{"compound": "wurtzite gallium(III) nitride", "system": "zinc substitutional on gallium complexed with the fluorine interstitial (Zn_Ga–F_i), lowest-energy configuration for each charge state", "method": "HSE06", "remark": "the pair may not be bound; not checked against measurements", "change in defect formation energy at -1.5% volumetric strain under hydrostatic deformation, charge state -2, Fermi level at the VBM [meV]": 209, "change in defect formation energy at +1.5% volumetric strain under hydrostatic deformation, charge state -2, Fermi level at the VBM [meV]": -205, "change in defect formation energy at -2% biaxial strain in the (001) plane for charge state -2, with the Fermi level at the VBM [meV]": 312, "change in defect formation energy at +2% biaxial strain in the (001) plane for charge state -2, with the Fermi level at the VBM [meV]": -607, "change in defect formation energy at -1% strain under uniaxial stress along [100] for charge state -2, most favorable orientation, Fermi level at the VBM [meV]": -24, "change in defect formation energy at +1% strain under uniaxial stress along [100] for charge state -2, most favorable orientation, Fermi level at the VBM [meV]": -135}
{"compound": "α-quartz silicon dioxide", "space_group": "P3221", "system": "hafnium substitutional on silicon complexed with an oxygen self-interstitial (Hf_Si–O_i), lowest-energy configuration for each charge state", "method": "HSE06", "remark": "not checked against measurements", "ΔE^f (q = 0, hydrostatic, ΔV/V_0 = -1.5%) [meV]": 93, "ΔE^f (q = 0, hydrostatic, ΔV/V_0 = +1.5%) [meV]": -85, "formation enthalpy change of the defect in charge state 0 with -2% equibiaxial strain in the (001) plane [meV]": 196, "formation enthalpy change of the defect in charge state 0 with +2% equibiaxial strain in the (001) plane [meV]": -164, "change in defect formation energy at -1% strain under uniaxial stress along [100] for charge state 0, most favorable orientation [meV]": 20, "change in defect formation energy at +1% strain under uniaxial stress along [100] for charge state 0, most favorable orientation [meV]": -61}
{"compound": "theta-Al2O3", "space_group": "C2/m", "system": "N on O's site next to N on O's site, in its lowest form at each charge", "method": "HSE06", "remark": "the pair may not be bound; not checked against measurements", "change in defect formation energy at -1.5% volumetric strain under hydrostatic deformation, charge state -2, Fermi level at the VBM [meV]": 150, "change in defect formation energy at +1.5% volumetric strain under hydrostatic deformation, charge state -2, Fermi level at the VBM [meV]": -148, "change in defect formation energy at -2% biaxial strain in the (001) plane for charge state -2, with the Fermi level at the VBM [meV]": 347, "change in defect formation energy at +2% biaxial strain in the (001) plane for charge state -2, with the Fermi level at the VBM [meV]": -322, "change in defect formation energy at -1% strain under uniaxial stress along [100], charge state -2, Fermi level at the VBM [meV]": 53, "change in defect formation energy at +1% strain under uniaxial stress along [100], charge state -2, Fermi level at the VBM [meV]": -52}
{"compound": "zinc blende indium(III) phosphide", "system": "carbon substitutional on phosphorus complexed with an oxygen substitutional on phosphorus (C_P–O_P), lowest-energy configuration for each charge state", "method": "HSE06", "ΔE^f (q = 0, hydrostatic, ΔV/V_0 = -1.5%) [meV]": -224, "ΔE^f (q = 0, hydrostatic, ΔV/V_0 = +1.5%) [meV]": 210, "change in defect formation energy at -2% biaxial strain in the (001) plane, most favorable orientation, charge state 0 [meV]": -308, "change in defect formation energy at +2% biaxial strain in the (001) plane, most favorable orientation, charge state 0 [meV]": 212, "change in defect formation energy at -1% strain under uniaxial stress along [110] for charge state 0, most favorable orientation [meV]": -98, "change in defect formation energy at +1% strain under uniaxial stress along [110] for charge state 0, most favorable orientation [meV]": 17}